Computed values

At the r²SCAN on r²SCAN+rVV10 geometries level, one Ne atom in amorphous SiO2 of ordinary density, built by bond switching (at one cell's bottleneck, in a ring of 7 Si and 7 O atoms, centred 2.23 Å from the nearest atom of the undisturbed glass, closest contact Ne to O 2.44 Å) (remark: the same calculation in r2SCAN+rVV10 missed its lab check on average over such films; the glass is a bond-switching model) shows a permeation activation energy E_P (maximum along the most favorable pathway through the glass, measured from the free gas) of 0.37 eV and an activation energy for diffusion, from the most stable site to the top of the easiest path through the glass of 0.43 eV.
At the PBE0-D3(BJ) on r²SCAN+rVV10 geometries level, one H2O molecule in Si27C18O45H54 model of porous organosilicate glass (SiCOH) with two methyls for every three silicon atoms (single-cell bottleneck, center-to-nearest-atom distance 1.65 Å in the pristine glass, closest gas–glass approach 2.36 Å between H and H) (remark: the same calculation in r2SCAN+rVV10 missed its lab check on average over such films; the glass is a bond-switching model; a lower path may be missing) shows a permeation activation energy E_P (maximum along the most favorable pathway through the glass, measured from the free gas) of -0.23 eV and an activation energy for diffusion, from the most stable site to the top of the easiest path through the glass of 0.16 eV.